First-principles data

Calculations on the (001) surface of TiCoP (space group Pnma) (ending in Ti over P) with r²SCAN yield a directionally averaged tensile surface stress of 3.0 N/m.